Formula	Space group	System	Method	Remark	Result
ZnHg$_2$S$_3$	Cmc2$_1$	-	r²SCAN+rVV10	the crystal is unstable	reaction energy for loss of solid sulfur 0.39 eV per S atom
Al$_5$Mn(0001)	P$\bar{6}$2m	-	r2SCAN	-	γ$_{surf}$ 1.04 J/m2
Ti$_5$Te$_4$	I4/m	non-spin-polarized	r²SCAN+rVV10	-	shear modulus 37.3 GPa; elastic modulus 96 GPa
CaFeC	P4/nmm	-	r²SCAN+rVV10	-	density 3.74 g/cm^3; decomposition energy (negative if stable) 165 meV atom⁻¹; atomisation energy per atom 4.95 eV/atom; D(E$_F$) 0.37 per eV per atom
Zn$_2$Ca$_6$N(100)	Fm$\bar{3}$m	-	r2SCAN	-	γ$_{surf}$ 0.54 J/m2
Pt$_3$Pd	I4/mmm	-	r2SCAN	-	largest atomic magnetic moment 0.45 Bohr magnetons; magnetisation μ$_{0M}$ 0.28 T; abs((N_↑ − N_↓)/(N_↑ + N_↓)) at E$_F$ 25 %; energy by which FM order is favored over the best competing order 4.4 meV per magnetic atom
antifluorite Mg$_2$C	-	-	diffusion Monte Carlo on cohesion (with LDA's fixed nodes)	-	DMC cohesive energy 3.39 eV/atom
La$_2$CaSe$_4$(100)	I$\bar{4}$2d	same facet, different termination	r2SCAN	may be polar	γ$_{surf}$ 0.90 J/m2
NbCu$_3$O$_4$	I$\bar{4}$2m	-	HSE06	-	computed bandgap 1.38 eV
ordered Hf$_{0.875}$Ti$_{0.125}$O$_2$	P1	-	G0W0 with the Bethe-Salpeter equation (from r²SCAN)	-	computed G0W0+BSE optical gap 4.25 eV; computed exciton binding energy E$_b$ accounted for in the optical band gap 1.08 eV
SnNiMgO$_4$(111)	P4$_1$22	-	r2SCAN	-	γ$_{surf}$ 1.70 J/m2
CoMn$_3$B$_4$	Pm	-	r2SCAN	-	computed bandgap 0.00 eV